## Cr3N (space group P312), neutral He interstitial, cell size N_atoms = 24
MS1 results
near-Fermi-level density of states (DOS, window half-width ≈ 0.4 eV): 0.753 states/eV per atom

## Zn3YMg3 (space group P63/m), neutral Y vacancy, cell size N_atoms = 28
HISS results
near-Fermi-level density of states (DOS, window half-width ≈ 0.4 eV): 0.365 states/eV per atom

## AuLa2 (space group Pnma)
SOGGA11 results
near-Fermi-level density of states (DOS, window half-width ≈ 0.4 eV): 0.985 states/eV per atom

## W4BaO12 (space group Im-3m), neutral O vacancy, cell size N_atoms = 34
PBEsol results
near-Fermi-level density of states (DOS, window half-width ≈ 0.4 eV): 0.250 states/eV per atom

## Pt6Ba2BSb (space group R-3m), neutral native Ba interstitial, cell size N_atoms = 30
PBEsol results
near-Fermi-level density of states (DOS, window half-width ≈ 0.4 eV): 0.389 states/eV per atom

## VPd9Sn2 (space group P4/mmm), In substituting for Sn, 1 in 4
LDA results
near-Fermi-level density of states (DOS, window half-width ≈ 0.4 eV): 0.584 states/eV per atom
spin polarization ratio near the Fermi energy: 35.83 %
largest single-site spin moment (m_max): 0.864 μ_B

## Ti3B4 (space group Immm), Fe replacing Ti (12-fold site), 16.7% Fe doping
PBEsol results
near-Fermi-level density of states (DOS, window half-width ≈ 0.4 eV): 0.455 states/eV per atom
spin polarization ratio near the Fermi energy: 2.69 %
net magnetic moment of the simulation cell (spin only): 1.46 μ_B
largest single-site spin moment (m_max): 1.551 μ_B

## ScPt2Sn (space group P63/mmc), neutral O interstitial, 32-atom cell
r²SCAN results
near-Fermi-level density of states (DOS, window half-width ≈ 0.4 eV): 0.372 states/eV per atom